First-principles data

PBEsol predicts that CaZnCN (P4/nmm) has a density of states within about 0.2 eV of the Fermi level of 0.229 states/eV per atom.
LDA predicts that Au2In3 (P-3m1) has a density of states within about 0.2 eV of the Fermi level of 0.358 states/eV per atom.
HSE06 predicts that SrInGe (C2/m, #12) has a density of states within about 0.2 eV of the Fermi level of 0.171 states/eV per atom.
HSE06 predicts that Hf$_{2}$Zr$_{2}$O (P$\bar{3}$m1, #164) has a density of states within about 0.2 eV of the Fermi level of 0.495 states/eV per atom.
optB88-vdW predicts that HfTiSn2 (P4/mmm) has a density of states within about 0.2 eV of the Fermi level of 0.544 states/eV per atom and a mean Fermi velocity of 4.345 10⁵ m/s.
OFR2 predicts that Sc$_{6}$Ga$_{2}$N (Fm$\bar{3}$m, #225) (+0.5% biaxial strain parallel to (001)) has a density of states within about 0.2 eV of the Fermi level of 0.939 states/eV per atom.
SOGGA11 gives NiGaP (F$\bar{4}$3m, #216) (with the lattice vectors of NiAlP) a density of states within about 0.2 eV of the Fermi level of 0.315 states/eV per atom, a mean Fermi velocity of 5.804 10⁵ m/s and a largest spin moment on one atom of 0.000 μB.
HISS gives LiMgPdSn (F$\bar{4}$3m, #216) a density of states within about 0.2 eV of the Fermi level of 0.221 states/eV per atom and a mean Fermi velocity of 11.84 10⁵ m/s.
WC predicts that BaAuMg$_{2}$Si (I4mm, #107) (with the lattice vectors of BaAuIn$_{2}$Si) has a density of states within about 0.2 eV of the Fermi level of 0.412 states/eV per atom.
optB86b-vdW predicts that WRu3 (I4/mmm) has a density of states within about 0.2 eV of the Fermi level of 0.863 states/eV per atom and a mean Fermi velocity of 4.888 10⁵ m/s.
mBEEF predicts that Sc$_{2}$NbZn (P4/mmm, #123) (with the lattice vectors of Sc$_{2}$ZrZn) has a density of states within about 0.2 eV of the Fermi level of 0.876 states/eV per atom and a mean Fermi velocity of 3.232 10⁵ m/s.
HLE17 predicts that ZrAu (Pmma, #51) has a density of states within about 0.2 eV of the Fermi level of 1.116 states/eV per atom and a mean Fermi velocity of 3.349 10⁵ m/s.
vdW-DF3-opt1 predicts that Ta3In (P4/mmm) has a density of states within about 0.2 eV of the Fermi level of 0.565 states/eV per atom and a mean Fermi velocity of 3.584 10⁵ m/s.
HISS gives CdZn$_{2}$Ga (P4/mmm, #123) (with the lattice vectors of AuZn$_{2}$Ga) a density of states within about 0.2 eV of the Fermi level of 0.212 states/eV per atom.
PBEsol predicts that TiNiRu$_{5}$ (P4/mmm, #123) has a density of states within about 0.2 eV of the Fermi level of 1.263 states/eV per atom, a shear modulus (Hill average) of 63.24 GPa, a Young's modulus (Hill average) of 174.9 GPa, an elastic constant C11 of 315.2 GPa, an elastic constant C12 of 254.2 GPa and an elastic constant C13 of 217.3 GPa.
HSE06 gives Ru2TaNbN4 (P3m1) a density of states within about 0.2 eV of the Fermi level of 0.333 states/eV per atom.
HSE06 gives ScYPtGa (Amm2, #38) a density of states within about 0.2 eV of the Fermi level of 0.495 states/eV per atom, a mean Fermi velocity of 4.298 10⁵ m/s, a shear modulus (Hill average) of 34.25 GPa, a Young's modulus (Hill average) of 90.77 GPa, a Poisson's ratio (Hill average) of 0.325 and a longitudinal speed of sound in a polycrystal of 4.107 km/s.
vdW-DF3-opt1 predicts that Mg$_{5}$Cu (P$\bar{6}$2m, #189) has a density of states within about 0.2 eV of the Fermi level of 0.283 states/eV per atom.
HSE06 predicts that Pd (Fm-3m) (+3.6% uniaxial strain along [110]) has a density of states within about 0.2 eV of the Fermi level of 1.407 states/eV per atom and a mean Fermi velocity of 4.041 10⁵ m/s.
r2SCAN+rVV10 gives HfSnTe4 (P3m1) a density of states within about 0.2 eV of the Fermi level of 0.238 states/eV per atom.
PBEsol gives Ca$_{4}$Pt$_{2}$FeNiN$_{2}$ (I4/mmm, #139) (+1.6% biaxial strain parallel to (001)) a density of states within about 0.2 eV of the Fermi level of 0.379 states/eV per atom, a spin polarisation near the Fermi level of -14.50 %, a largest spin moment on one atom of 1.259 μB, an energy relative to the unstrained cell of 4.580 meV/atom and a mean in-plane stress, positive in tension of 2.615 GPa.
PBEsol predicts that W$_{2}$GeSi (Fm$\bar{3}$m, #225) has a density of states within about 0.2 eV of the Fermi level of 1.078 states/eV per atom and a mean Fermi velocity of 4.248 10⁵ m/s.
HSE06+D3(BJ) predicts that Ti$_{2}$SSe$_{3}$ (Pm, #6) (uniaxial strain ∥ [100]: +3%, transverse dimensions constant) has a density of states within about 0.2 eV of the Fermi level of 0.106 states/eV per atom, an energy relative to the unstrained cell of 3.106 meV/atom and a uniaxial stress, positive in tension of 1.526 GPa.
HSE06 predicts that LaCuAuGe2 (I-4m2) has a density of states within about 0.2 eV of the Fermi level of 0.200 states/eV per atom.